Simulation summary

According to DFT (PBEsol), LaNiO₄Sr(1 0 0) (space group I4mm) (d_slab = 9.5 Å) (remark: doubtful) has a spin polarization near the Fermi level of -32.21 %.
At the r²SCAN+rVV10 level, VSe5 (space group Cmcm) shows a spin polarization near the Fermi level of 42.46 % and a maximum spin magnetic moment on a single atom of 1.283 Bohr magnetons.
At the DFT (r2SCAN) level, a substitutional Mn impurity at the Mg site (Mn_Mg) (next to 12 Mg) in AuMg₇ (space group Fm3̄m) (1-in-56 replacement) shows a spin polarization near the Fermi level of -0.06 % and a maximum spin magnetic moment on a single atom of 4.093 Bohr magnetons.
At the DFT (r2SCAN) level, a neutral Br vacancy in RbMnVBr6 (space group P312) (27-atom cell) shows a spin polarization near the Fermi level of 100 %, a net μ_spin per cell of 22 Bohr magnetons and a maximum spin magnetic moment on a single atom of 4.591 Bohr magnetons.
At the hybrid DFT (HSE06) level, AlNi₃Pd₃Pt (space group C2/c) shows a spin polarization near the Fermi level of -22.03 % and a maximum spin magnetic moment on a single atom of 1.103 Bohr magnetons.
At the DFT (PBEsol) level, Al₄CoFe₃ (space group P4/mmm) (remark: doubtful) shows a spin polarization near the Fermi level of -51.00 %.
At the DFT (r2SCAN) level, NiPtRh₂ (space group P4/mmm) (remark: doubtful: the average over energy may be far from the value at the Fermi level itself, and can even change the other way) shows a spin polarization near the Fermi level of -34.03 %.
At the TM level, a substitutional In impurity at the Al site (In_Al) (next to 9 Al and 3 Ni) in NiAl (nickel monoaluminide) (space group P3̄m1) (1-in-27 replacement) (remark: doubtful) shows a spin polarization near the Fermi level of -33.47 % and a maximum spin magnetic moment on a single atom of 0.620 Bohr magnetons.
At the HISS level, the (100) surface of SrCuMnGe2 (space group I-4m2) (6.3 Å film) (remark: doubtful) shows a spin polarization near the Fermi level of 49.09 %.
According to DFT (PBEsol), a (100) film of SrCuO2 (about 9 Å thick, with Co for the outermost Cu) (remark: doubtful) has a spin polarization near the Fermi level of -47.52 %.
At the rSCAN level, cubic GaMo₄S₈ shows a spin polarization near the Fermi level of -33.76 % and a maximum spin magnetic moment on a single atom of 0.249 Bohr magnetons.
At the DFT (r2SCAN) level, In₅Sc₄Ti(1 0 1) (space group P4/mmm) (d_slab = 9.3 Å) (remark: doubtful) shows a spin polarization near the Fermi level of 35.84 %.
According to hybrid DFT (HSE06), Au₅Cu₆Mn(0 0 1) (space group Immm) (d_slab = 5.9 Å) (remark: doubtful) has a spin polarization near the Fermi level of 11.35 %.
According to MS-PBEl, a neutral Ar interstitial defect (Arᵢ) in Cs₂I₆NaV (space group P3̄m1) (supercell size: 30 atoms) has a spin polarization near the Fermi level of 85.78 %, a net μ_spin per cell of 6 Bohr magnetons and a maximum spin magnetic moment on a single atom of 2.031 Bohr magnetons.
According to DFT (LDA), CrO₂Sn (space group P6₃/mmc) has a spin polarization near the Fermi level of 48.95 % and a maximum spin magnetic moment on a single atom of 2.820 Bohr magnetons.
According to DFT (r2SCAN), neutral Co on the Hf site (Co_Hf) in CoHfSi₂Zr (space group C2/m) (supercell size: 30 atoms) has a spin polarization near the Fermi level of -3.14 %, a net μ_spin per cell of 5.988 Bohr magnetons and a maximum spin magnetic moment on a single atom of 1.733 Bohr magnetons.
At the DFT (r2SCAN) level, Ce₂In(112̄0) (space group P6₃/mmc) (d_slab = 5.4 Å) (remark: doubtful) shows a spin polarization near the Fermi level of 45.60 %.
At the DFT (PBEsol) level, Mn2Fe3Ni5 (space group P2/m) shows a spin polarization near the Fermi level of 12.83 % and a maximum spin magnetic moment on a single atom of 2.529 Bohr magnetons.
At the hybrid DFT (HSE06) level, S substituting for O in CuAuO2 (space group P63/mmc) (1 in 16) (remark: doubtful: the cells may be in different spin or electronic states, so their differences needn't come from the stated change) shows a spin polarization near the Fermi level of -15.89 % and a net μ_spin per cell of 14.22 Bohr magnetons.
At the hybrid DFT (HSE06) level, the (100) surface of FeCu8 (space group I4/mmm) (7.6 Å film) (remark: not the ground state; doubtful) shows a spin polarization near the Fermi level of -0.89 %.
According to hybrid DFT (HSE06), the neutral Ti vacancy (V_Ti) in NbSi₂TiY₂ (space group P4̄m2) (supercell size: 24 atoms) (remark: doubtful: the cells may be in different spin or electronic states, so their differences needn't come from the stated change) has a spin polarization near the Fermi level of 19.31 % and a net μ_spin per cell of 0.253 Bohr magnetons.
According to DFT (r2SCAN), K₂NbO₆Ti (space group P4mm) has a spin polarization near the Fermi level of -64.13 % and a maximum spin magnetic moment on a single atom of 0.350 Bohr magnetons.
At the HSE12s level, a substitutional Mn impurity at the Ti site (Mn_Ti) in B11 AgTi (space group P4/nmm) (1-in-16 replacement) shows a spin polarization near the Fermi level of 0.66 %, a net μ_spin per cell of 5.076 Bohr magnetons and a maximum spin magnetic moment on a single atom of 4.553 Bohr magnetons.
According to DFT (PBEsol), Co₂Cu₉Sb (space group P3̄m1) (remark: not the ground state) has a spin polarization near the Fermi level of -51.35 % and a maximum spin magnetic moment on a single atom of 1.081 Bohr magnetons.